Simulation summary

Au2Se in P4/nmm
functional: r2SCAN+rVV10
mean phonon frequency (Au): 78 cm-1
mean phonon frequency (Se): 155 cm-1

MgMo2O10P2 in P-1
functional: r2SCAN+U
mean phonon frequency (Mg): 322 cm-1
mean phonon frequency (Mo): 242 cm-1
mean phonon frequency (P): 647 cm-1
mean phonon frequency (O): 503 cm-1